Calculations on Y2CrMoCSi2 (Cm) with HSE06 yield a theoretical band-gap energy of 0.00 eV.